Calculated properties

PBEsol predicts that AgAuGa<sub>4</sub>In<sub>2</sub>La<sub>2</sub> (No. 5) ((001) in-plane biaxial strain of -0.8%) (remark: without LO-TO splitting) has a highest phonon wavenumber at q = 0 (without LO–TO splitting) of 238 cm-1. rVV10 predicts that ZrTi2SnS8 (P2/m) (-0.75% biaxial strain in the (001) plane) (remark: without LO-TO splitting) has a highest phonon wavenumber at q = 0 (without LO–TO splitting) of 358 cm-1. HSE06 gives AlMg<sub>3</sub>Ti<sub>4</sub> (No. 123) (remark: without LO-TO splitting) a highest phonon wavenumber at q = 0 (without LO–TO splitting) of 312 cm-1. HSE06 gives Zr2InN (P63/mmc) (+1.5% biaxial strain in the (0001) plane, other dimensions held) (remark: without LO-TO splitting) a highest phonon wavenumber at q = 0 (without LO–TO splitting) of 503 cm-1. PBEsol gives O<sub>6</sub>PbSr<sub>2</sub>Ti (No. 225) (keeping the Ba<sub>2</sub>TiPbO<sub>6</sub> lattice) (remark: without LO-TO splitting) a highest phonon wavenumber at q = 0 (without LO–TO splitting) of 736 cm-1. HSE06 predicts that ordered W<sub>0.5</sub>Mo<sub>0.5</sub>Pt<sub>2</sub> (No. 123) (remark: without LO-TO splitting) has a highest phonon wavenumber at q = 0 (without LO–TO splitting) of 242 cm-1. r2SCAN gives ScNbMoGa (P4mm) (+1% biaxial strain in the (110) plane) (remark: without LO-TO splitting) a highest phonon wavenumber at q = 0 (without LO–TO splitting) of 264 cm-1. HISS gives P<sub>2</sub>Rb<sub>4</sub>Zn (No. 166) (remark: without LO-TO splitting) a highest phonon wavenumber at q = 0 (without LO–TO splitting) of 420 cm-1. HSE06 predicts that InKS (No. 62) (remark: without LO-TO splitting) has a highest phonon wavenumber at q = 0 (without LO–TO splitting) of 230 cm-1. MACE-MPA-0 (machine-learned potential) predicts that IrCuAl2 (Fm-3m) (remark: without LO-TO splitting) has a highest phonon wavenumber at q = 0 (without LO–TO splitting) of 306 cm-1. r2SCAN gives BaCdO<sub>2</sub> (No. 152) (remark: without LO-TO splitting) a highest phonon wavenumber at q = 0 (without LO–TO splitting) of 551 cm-1. HSE06+D3 gives HO<sub>2</sub>Ta (No. 160) (remark: without LO-TO splitting) a highest phonon wavenumber at q = 0 (without LO–TO splitting) of 2233 cm-1.